PdN₂F₃ in C2/m, no. 12 | r²SCAN+rVV10 | average electron effective mass 3.30 m₀